PBEsol run on diamond cubic Si (Fd-3m), interstitial Pd, neutral (remark: rough, as an atom is too loosely held to be harmonic) finished: onsite force constant Φii of the palladium atom along any direction = 3.4 eV/Å²